First-principles data

Y2MnFeO6 (space group P21/c) by r2SCAN+U => largest atomic moment 3.94 μB, magnetisation 0.00 T, lead of parallel spins over the best other order -73.2 meV per magnetic atom